* nitratine (sodium nitrate) (No. 167), under 8 GPa: LDA (remark: doubtful) hole mass (harmonic mean over directions) 6.512 m_e
* MgTiO3 (C2/c): LDA+U (remark: doubtful) hole mass (harmonic mean over directions) 2.886 m_e
* WMoS2Se2 (P3m1), -0.5% biaxial strain in the (0001) plane: optB88-vdW hole mass (harmonic mean over directions) 0.788 m_e
* β-silicon tetrabromide, under 0.5 GPa: rev-vdW-DF2 (remark: doubtful) hole mass (harmonic mean over directions) 3.054 m_e
* rhombohedral CuAlSSe (No. 160): PBEsol+D3(BJ) hole mass (harmonic mean over directions) 0.353 m_e, shear modulus (Hill average) 27.43 GPa, Young's modulus (Hill average) 73.64 GPa, elastic constant C11 146.1 GPa, elastic constant C12 78.98 GPa
* Ag5Ti2F13 (C2/m), +1% biaxial strain in the (001) plane: GGA-PBE (remark: doubtful) hole mass (harmonic mean over directions) 4.800 m_e
* Pb2ZrHfO6 (P4mm): RPBE hole mass (harmonic mean over directions) 0.661 m_e, energy relative to the P4/mmm structure -30.64 meV/atom
* monoclinic ordered Mg0.2Cd0.4Zn0.4O (No. 12), -2.25% uniaxial strain parallel to [100]: GGA-PBE (remark: doubtful) hole mass (harmonic mean over directions) 1.436 m_e
* tetragonal ordered CaZr0.5Ti0.5O3 (No. 123): GGA-PBE hole mass (harmonic mean over directions) 1.527 m_e
* cubic Ba2TiPbO6 (No. 225): GGA-PBE (remark: doubtful) hole mass (harmonic mean over directions) 1.236 m_e
* rhombohedral ordered Mg0.5Zn0.5O (No. 166), biaxial ε∥ = -1%, (0001) plane: WC hole mass (harmonic mean over directions) 1.022 m_e
* orthorhombic lanthanum dititanate (No. 36), under biaxial strain of -2.25% in the (001) plane, other dimensions fixed: GGA-PBE hole mass (harmonic mean over directions) 2.857 m_e, energy relative to the unstrained cell 15.39 meV/atom, mean in-plane stress, positive in tension -8.520 GPa
* monoclinic GeSn2N4 (No. 6): GGA-PBEsol (remark: doubtful) hole mass (harmonic mean over directions) 1.626 m_e
* monoclinic ordered Hf0.5Zr0.5O2 (No. 7): GGA-PBE (remark: doubtful) hole mass (harmonic mean over directions) 2.573 m_e
* monoclinic PbSnCl4 (No. 12): GLLB-SC (remark: doubtful) hole mass (harmonic mean over directions) 4.039 m_e
* PbMgFeH6 (F-43m), at 4 GPa: GGA-PBE hole mass (harmonic mean over directions) 2.720 m_e
* O3-sodium cobalt oxide (No. 166): LDA hole mass (harmonic mean over directions) 4.189 m_e
* rhombohedral CaHgC2O6 (No. 148): AM05+U hole mass (harmonic mean over directions) 1.856 m_e
* orthorhombic Na3AgS2 (No. 72), under biaxial strain of +1% in the (001) plane, other dimensions fixed: RPBE (remark: doubtful) hole mass (harmonic mean over directions) 1.504 m_e
* cubic potassium hexaiodotellurate (No. 225): GGA-PBEsol (remark: doubtful) hole mass (harmonic mean over directions) 0.734 m_e
* orthorhombic MgZn2S3 (No. 44): GGA-PBEsol hole mass (harmonic mean over directions) 0.447 m_e
* Cd3SeTe2 (Imm2), -0.75% biaxial strain in the (010) plane: r²SCAN hole mass (harmonic mean over directions) 0.216 m_e, energy relative to the unstrained cell 0.975 meV/atom, mean in-plane stress, positive in tension -0.519 GPa
* rhombohedral ordered In0.5Ga0.5P0.75As0.25 (No. 160), -3% uniaxial strain parallel to [0001]: rSCAN hole mass (harmonic mean over directions) 0.190 m_e
* orthorhombic BaPbSn2O6 (No. 44): GGA-PBEsol hole mass (harmonic mean over directions) 2.342 m_e
* Sc4Al3N7 (C2/m): r²SCAN hole mass (harmonic mean over directions) 0.444 m_e
* GeSi5N8 (I-4), +3% biaxial strain in the (001) plane, other dimensions held: GGA-PBE (remark: doubtful) hole mass (harmonic mean over directions) 1.415 m_e, energy relative to the unstrained cell 28.53 meV/atom
* cubic K2VNbO6 (No. 225): vdW-DF (remark: doubtful) hole mass (harmonic mean over directions) 1.475 m_e
* orthorhombic Mg3Hf2O7 (No. 36): revPBE (remark: doubtful) hole mass (harmonic mean over directions) 1.054 m_e
* WMoO6 (P4cc): revPBE (remark: doubtful) hole mass (harmonic mean over directions) 1.798 m_e
* monoclinic ordered YTa0.5Nb0.5O4 (No. 5), -0.75% uniaxial strain parallel to [001]: r²SCAN hole mass (harmonic mean over directions) 1.876 m_e
* trigonal ordered Sn0.5Si4.5C (No. 143), biaxial ε∥ = +1%, (0001) plane: GFN1-xTB (tight binding) hole mass (harmonic mean over directions) 0.869 m_e, energy relative to the unstrained cell 2.736 meV/atom, mean in-plane stress, positive in tension 2.383 GPa
* rhombohedral NaIF2 (No. 166): PBE+D3(BJ) (remark: doubtful) hole mass (harmonic mean over directions) 2.993 m_e